Calculated properties

substitutional Ga on an Hf site near the amorphous HfO₂/amorphous In₃GaZn₂O₈ interface, 1.9 Å into the amorphous HfO2 from interface 1, at a site bonded to 8 O, Fermi level at the VBM of amorphous In3GaZn2O8, against α-Ga and hcp Hf; HSE06 (remark: one site in one model; a hybrid's energy for a metal is a doubtful reference; not checked against measurements); formation energy (charge 0) 7.31 eV; formation energy (charge -1) 8.16 eV
Al(CH₃)₂(ads) on (Al,Ir)-terminated IrAl(110) with CH₃(ads) already present at 7.8 nm⁻², surface cell area 1.02 nm²; r2SCAN+rVV10//rev-vdW-DF2 (remark: the same calculation in rev-vdW-DF2 missed its lab check on clean surfaces; an adsorbed state may be short-lived); formation energy (against Al(s), CH4(g) and H2(g)) 0.90 eV; change in adsorption energy from the clean surface (positive if weaker) 1.54 eV